Formula & Space group & System & Functional & Calculated band gap E_g [eV] \\
\hline
Na2AgTlF6 & R3, #146 & at 7.5 GPa & DD-RSH-CAM & 5.56 \\